With DFT-LDA, we obtain for the (0001) IrAl3 surface in P63/mmc (7.7 Å thick film) a density of states within about 0.2 eV of the Fermi energy of 0.650 states/eV per atom. Calculations on a neutral C vacancy defect (site 1 of 6) in Al4Hf2ZrC6 in R3m (52-atom simulation cell, with respect to the elemental phases) with GGA-PBEsol yield a ΔEf of 1.84 eV.